Calculated properties

With r²SCAN, we obtain for orthorhombic MnAg$_{3}$ (Cmmm, No. 65) a volume of 17 Å³ per atom.